DFT results

DFT-PBEsol run on TiPtSi in F222 (remark: doubtful: it includes the strain energy of another functional's geometry) finished: formation enthalpy = -0.63 eV atom⁻¹
PBE+D3(BJ) run on InSbSe2Te in R3m, -2% (0001) biaxial strain finished: wavenumber of the lowest-lying optical phonon at the Brillouin zone centre (negative if imaginary) = 43.67 cm^-1